Ir2 Ti3 W1 (Cmmm) by r²SCAN (remark: metallic, and in good metals electrons carry most of the heat) → bulk over shear modulus 2.20, longitudinal sound speed 5.35 km/s, transverse sound speed 2.84 km/s, mean sound speed 3.18 km/s, Debye temperature 383 K, minimum lattice thermal conductivity 1.0 W/(m K)
CsCl-type EuCd, europium-151 Mössbauer spectra by r²SCAN → isomer shift against EuF3 (Eu) -7.4 mm/s, quadrupole coupling (Eu) -1.59 mm/s, field gradient Vzz (Eu) -1.26 ×10²¹ V/m², field gradient's asymmetry (Eu) 0.00